reaction SiBr3Cl* → SiBr2Cl* + Br* on hexagonal MoSi2(10-11) by non-spin-polarized r2SCAN+rVV10//rev-vdW-DF2 (remark: the same calculation in rev-vdW-DF2 missed its lab check; these minima needn't be the lowest) -> activation barrier of the forward step, referenced to the local minimum just before the saddle point 0.628 eV, barrier of the reverse reaction from the nearest minimum on the product side of the transition state 1.709 eV
reaction AlHCl* → AlH* + Cl* on η2-CuAl(001) by non-spin-polarized r2SCAN+rVV10//rev-vdW-DF2 (remark: the same calculation in rev-vdW-DF2 missed its lab check; these minima needn't be the lowest) -> activation barrier of the forward step, referenced to the local minimum just before the saddle point 0.452 eV, barrier of the reverse reaction from the nearest minimum on the product side of the transition state 0.350 eV
the reaction Al(CH3)* → Al* + CH3* on D023-ZrAl3(110) by non-spin-polarized r2SCAN+rVV10//rev-vdW-DF2 (remark: the same calculation in rev-vdW-DF2 missed its lab check; these minima needn't be the lowest) -> activation barrier of the forward step, referenced to the local minimum just before the saddle point 0.896 eV, barrier of the reverse reaction from the nearest minimum on the product side of the transition state 0.333 eV
the reaction AlH2(N(CH3)2)* → AlH2* + N(CH3)2* on NiAl(100) by non-spin-polarized r2SCAN+rVV10//rev-vdW-DF2 (remark: the same calculation in rev-vdW-DF2 missed its lab check; these minima needn't be the lowest) -> activation barrier of the forward step, referenced to the local minimum just before the saddle point 0.904 eV, barrier of the reverse reaction from the nearest minimum on the product side of the transition state 0.451 eV